Computed values

We ran r2SCAN meta-GGA on Ge7Si25 (P1) (remark: signs depend on the cell's orientation) and found that its d21 is 0.0 pC/N, its d22 is 0.0 pC/N, its d23 is 0.0 pC/N, its d24 is 0.0 pC/N, its d25 is 0.0 pC/N and its d26 is 0.0 pC/N. We ran HSE06 hybrid DFT on free carriers (electrons) in Ruddlesden–Popper Nd2Ti2O5S2 and found that its thermopower at 300 K for a doping level of 1e+18 cm⁻³ is -560 μV/K, its thermopower at 300 K for a doping level of 1e+19 cm⁻³ is -362 μV/K, its thermopower at 300 K for a doping level of 1e+20 cm⁻³ is -171 μV/K and its thermopower at 300 K for a doping level of 1e+21 cm⁻³ is -30 μV/K.